Simulation summary

| compound | functional | electric dipole moment [D] | highest occupied molecular orbital eigenvalue, ε_HOMO [eV] | computed E_gap (HOMO-LUMO) [eV] | zero-point energy (ZPE) [kJ mol⁻¹] | standard-state entropy at 298 K [J/(mol K)] | wavenumber of the strongest IR-active mode in the harmonic approximation [cm⁻¹] |
|---|---|---|---|---|---|---|---|
| gaseous TiCp(NEt2)3 | PBE0-D3(BJ) | 0.52 | -5.50 | 4.76 | 1320.9 | 711 | 1041 |
| gaseous GeCl4(SMe2) | PBE0-D3(BJ) | 1.90 | -6.46 | 4.04 | 216.0 | 502 | 455 |